Calculated properties

Si3H8* → SiH3SiHSiH3* + H* on Br-precovered, Si-terminated Mo3Si(110) (7.4 Br/nm²), periodic surface cell of 1.35 square nanometres | rev-vdW-DF2 (remark: not checked against measurements; it may split as it lands; the layer rearranges into a higher form than its reference, and a lower one may exist) | ΔE_rxn (species adsorbed separately) 0.66 eV
the reaction Hf(HN(CH3)2)(N(CH3)2)2(NH2)(Cp)* → Hf(N(CH3)2)2(NH2)(Cp)* + HN(CH3)2* on Hf/N-terminated HfN(100) | RPBE//rev-vdW-DF2 (remark: this method puts whole depositions too far uphill) | ΔE_rxn (species adsorbed separately) -0.98 eV
dissociation of Al(N(CH3)2)2(Cp)* into Al(N(CH3)2)(Cp)* and N(CH3)2* on Al/Ru-terminated RuAl(110) | optB88-vdW//rev-vdW-DF2 (remark: this method puts whole depositions too far uphill; an adsorbate's ring lies on the surface, and has nearly left its metal) | ΔE_rxn (species adsorbed separately) 0.59 eV
reaction MoH2Cp2* + H* → MoH2(Cp)* + CpH* on Mo(111) | rev-vdW-DF2 (remark: this method puts whole depositions too far uphill; an adsorbate's ring lies on the surface, and has nearly left its metal) | ΔE_rxn (species adsorbed separately) 0.15 eV
a-SiO2 with 4.1 OH/nm², etch step (*O)2SiF2 + HF(g) → (*O)SiF3 + *OH (HF breaking the Si-O back bond, with a neighbouring group of the surface as the proton's relay), starting geometry around one Si atom: Si-F bonds of 1.58 and 1.58 Å, Si-O bonds of 1.59 and 1.61 Å, in a cell of 1.45 nm² | ωB97M-V//r2SCAN+rVV10 (remark: not checked against measurements; one patch of a glass that a learned potential made; one site of one small amorphous model; the surface is metastable, as it has a lower form) | product energy with respect to the separated reactants -0.34 eV | lowest reaction energy found among the sites, separated reactants to product -0.51 eV
hydrogenated amorphous silicon, with 10% H (modelled as H12Si108), reaction Si-Si + HBr → Si-Br + H-Si of one molecule with one Si-Si bond, at one 2.43 Å bond picked for a low transition state, with the attacked Si bonded to 4 Si, and the leaving Si to 4 Si at angles of 94°, 104° and 126° to the bond | PBE0-D3(BJ) on r2SCAN+rVV10 geometries (remark: the same calculation in r2SCAN+rVV10 missed its lab check on reaction energies; a learned potential made the glass; other bonds change too; some cells of the glass have a lower form) | energy change on reaction, starting from the free gas and the gas-free glass (negative when favoured) -0.58 eV
otherwise H-covered diamond(110), reaction NH2* → NH* + H* (decomposition of an adsorbed fragment; the group's H moves to a surface C atom that is bonded to its site) at two bonded surface atoms (C-NH2 and bare C), 1.07 nm² cell | HSE06-D3(BJ)//r2SCAN+rVV10 with a ωB97M-V cluster correction (remark: not checked against measurements) | E_rxn -0.03 eV
reaction Cu(cod)* → Cu(cyclo[CCH2CH2CHCHCH2CH2CH])* + H* on Al/Cu-terminated θ-CuAl2(101), cod: 1,5-cyclooctadiene | optB88-vdW//rev-vdW-DF2 (remark: this method puts whole depositions too far uphill) | ΔE_rxn (species adsorbed separately) 0.08 eV
the reaction Al(acac)(CH3)2* → Al(CH3)2* + acac* on Ni(111), acac: acetylacetonate | rev-vdW-DF2 (remark: this method puts whole depositions too far uphill; a pose with a barely broken bond is lower) | ΔE_rxn (species adsorbed separately) 0.68 eV
the reaction SiH2Cl* → SiH2* + Cl* on Si/Ti-terminated Ti5Si3(0001) | rev-vdW-DF2 (remark: not checked against measurements; the program warned about an electronic state) | ΔE_rxn (species adsorbed separately) -1.08 eV
Zr₂Al₂O₇ with an amorphous structure, reaction Zr-O + H2 → Zr-H + H-O of one molecule with one Zr-O bond, at one 2 Å bond picked for a low product, with the attacked Zr bonded to 6 O, and the leaving O to 3 Zr at angles of 103° and 126° to the bond | rev-vdW-DF2 on r2SCAN+rVV10 geometries (remark: the same calculation in r2SCAN+rVV10 missed its lab check on reaction energies; a learned potential made the glass; other bonds change too; the search is unsure in glasses with a metal; the attacked bond doesn't fully break) | energy change on reaction, starting from the free gas and the gas-free glass (negative when favoured) 0.62 eV
CH3CHC(ads) → CH2CHC(ads) + H(ads) on Si-terminated Mo5Si3(110) | optB88-vdW//rev-vdW-DF2 (remark: not checked against measurements) | ΔE_rxn (species adsorbed separately) 0.01 eV
the reaction CH2OH* → CH2* + OH* on Al-terminated Ni2Al3(10-11) | r2SCAN+rVV10//rev-vdW-DF2 (remark: not checked against measurements) | ΔE_rxn (species adsorbed separately) -1.81 eV
otherwise clean InN(10-10) surface, reaction CH3* + H* → CH4(g) (recombinative desorption) at two top atoms that face each other across a trough (In-CH3 and N-H), 1.61 nm² simulation cell | r2SCAN+rVV10 (remark: not checked against measurements) | reaction energy including product desorption 1.22 eV | reaction energy ΔE before by-product desorption, products adsorbed 0.96 eV | desorption energy of the gaseous product 0.27 eV
amorphous Si2N2O surface bearing 1.7 NH2 groups, 3.4 OH groups and 3.4 NH groups per square nanometer, etch step (*NH)2(*O)Si(OH) + HF(g) + NH3(g) → (*NH)2(*O)SiF + H2O(g) + NH3(g) (HF replacing OH, with NH3 as the proton's relay), at the Si atom initially bonded to two O (1.62, 1.66 Å) and two N (1.70, 1.73 Å), 1.62 Å bond cleaved, 1.18 nm² surface cell | HSE06-D3(BJ)//r2SCAN+rVV10 (remark: not checked against measurements; its edge-sharing tetrahedra may be unusually reactive; one patch of a glass that a learned potential made; one site of one small amorphous model; the surface is metastable, as it has a lower form) | energy of reaction for infinitely separated reactants and products -0.24 eV | energy change on forming the adsorbed products from the separated reactants -0.97 eV | energy cost of releasing both volatile products from the surface into the gas phase 0.72 eV
elementary step *BOC(CH3)(CHC(CH3)(O)) → *acac + *B over Pt(111), acac: acetylacetonate | r2SCAN+rVV10//rev-vdW-DF2 (remark: not checked against measurements) | ΔE_rxn (species adsorbed separately) 1.34 eV
CC(O)CCHO* + O* → CC(O)CCO* + OH* step on the (100) surface of Ir | rev-vdW-DF2 (remark: not checked against measurements) | ΔE_rxn (species adsorbed separately) 0.12 eV
non-crystalline Nb2O5, reaction Nb-O + HF → Nb-F + H-O of one molecule with one Nb-O bond, one representative site, d(Nb–O) = 1.83 Å, ∠Nb–O–Nb = 136°, attacked Nb bound to 5 O, leaving O to 2 Nb | r2SCAN+rVV10 (remark: this method missed its lab check on reaction energies; a learned potential made the glass; other bonds change too; the search is unsure in glasses with a metal; the attacked bond doesn't fully break) | energy change on reaction, starting from the free gas and the gas-free glass (negative when favoured) -0.53 eV
reaction Ru(chd)(CO)3* + O* → Ru(cyclo[CH2CHCHCHCHCH])(CO)3* + OH* on Ru(10-11), chd: 1,3-cyclohexadiene | optB88-vdW//rev-vdW-DF2 (remark: this method puts whole depositions too far uphill; an adsorbate's ring lies on the surface, and has nearly left its metal) | ΔE_rxn (species adsorbed separately) -0.25 eV
hydroxylated α-Al2O3(0001), with 15.3 bridging OH per nm², reaction O-H* + (O)2SiH(NMe2)* → (O)3SiH* + HNMe2 (later ligand exchange; following O-H* + SiH(NMe2)3 → O-SiH(NMe2)2* + HNMe2 and then O-H* + O-SiH(NMe2)2* → (O)2SiH(NMe2)* + HNMe2; the grafted Si is bonded to two O of the surface), computational cell spanning 1.37 nm^2 | rev-vdW-DF2//r2SCAN+rVV10 (remark: not checked against measurements; the by-product is still bonded) | ΔE_r to the adsorbed state, before desorption -0.10 eV | desorption energy of the gas-phase product 0.54 eV
amorphous HfAl2O5, reaction Hf-O + NH3 → Hf-NH2 + H-O of one molecule with one Hf-O bond, at one 2.12 Å bond picked as typical, with the attacked Hf bonded to 6 O, and the leaving O to 2 Al and 1 Hf at angles of 117° and 132° to the bond | r2SCAN on r2SCAN+rVV10 geometries (remark: the same calculation in r2SCAN+rVV10 missed its lab check on reaction energies; a learned potential made the glass; other bonds change too; the search is unsure in glasses with a metal; the attacked bond doesn't fully break) | energy change on reaction, starting from the free gas and the gas-free glass (negative when favoured) 2.19 eV
otherwise clean InP(110) surface, reaction C(CH3)3* → H* + CH2C(CH3)2(g) (β-hydride elimination; the group's β H atom goes to a surface P atom that is bonded to its site) at two bonded surface atoms (In-C(CH3)3 and bare P), 1.47 nm² simulation cell | HSE06-D3(BJ)//r2SCAN+rVV10 (remark: not checked against measurements) | reaction energy including product desorption 1.14 eV
non-crystalline WO3, reaction W-O + H2O → W-OH + H-O of one molecule with one W-O bond, one representative site, d(W–O) = 1.94 Å, ∠W–O–W = 121°, attacked W bound to 6 O, leaving O to 2 W | r2SCAN+rVV10 (remark: this method missed its lab check on reaction energies; a learned potential made the glass; other bonds change too; its cells are open ones, with large voids; the search is unsure in glasses with a metal) | energy change on reaction, starting from the free gas and the gas-free glass (negative when favoured) 0.23 eV
(2×1)-reconstructed Si0.5Ge0.5(100) surface with each dimer atom terminated by one hydrogen atom, etch step (*Ge)2GeH2 → the surface without it + GeH2(g) (GeH2 leaving; once the site has reacted with 1 H2), lateral cell size: 1.22 nm² | rev-vdW-DF2//r2SCAN+rVV10 (remark: r2SCAN+rVV10 missed its lab check on desorption; one random arrangement of the alloy) | ΔE_r (final state: separated products) 3.45 eV